Calculated properties

compound  space group  case  method  remark  result
MnS2 (manganese disulfide)  Pa-3  (001) slab, film 5.5 angstroms in thickness  DFT (LDA)  doubtful  electronic DOS in a window of about ±0.2 eV centered on the Fermi energy 0.192 states/eV per atom; spin polarization around the Fermi energy -96.05 %
Y2NiPtSb2  P-4m2  -  HSEsol  -  calculated E_gap 0.20 eV
LaB6  Pm-3m  (111) surface, 4.8 Å film  PET-OMAD-S (machine-learned potential)  -  E_surf 1.57 J m-2
TaNb2C3  Immm  -  WC  -  electronic DOS in a window of about ±0.2 eV centered on the Fermi energy 0.327 states/eV per atom
ordered Sn0.25Si0.75  R3m  (11-20) slab, 10.2 Å slab, dangling bonds saturated with H  DFT (LDA)  doubtful: it includes the strain energy of another functional's geometry  surface energy referenced to the bulk and molecular H2 0.068 J m-2
BiSbTe3  P2/m  two-dimensional crystal, 1 monolayer  PBE+D3  doubtful  cleavage energy 0.38 J m-2
Ga3P2N  Cc  -  DFT-PBE  -  calculated E_gap 0.92 eV
ordered Sn0.2Ge0.8  C2/m  -  MACE-MPA-0 (machine-learned potential)  -  cell volume per atom 25.5 Å3/atom